Crystal, System, Functional, Remark, "log10 of the forward rate constant (s⁻¹) at 25 °C, starting from the adsorbed reactant", "log10 of the forward rate constant (s⁻¹) at 250 °C, starting from the adsorbed reactant", "log10 of the forward rate constant (s⁻¹) at 600 °C, starting from the adsorbed reactant"
α-cristobalite SiO₂ cut along the (101) plane and hydroxylated to 4.9 Q³ Si–OH groups per nm², "etch step (*O)3SiCl + HF(g) + H2O(g) → (*O)3SiF + HCl(g) + H2O(g) (HF replacing Cl, with H2O as the proton's relay), cell area 1.63 nm²", transition-state theory on HSE06-D3(BJ)//r²SCAN+rVV10 with a CCSD(T) cluster correction, r2SCAN+rVV10 missed its lab check on barriers, -9.3, -0.1, 4.8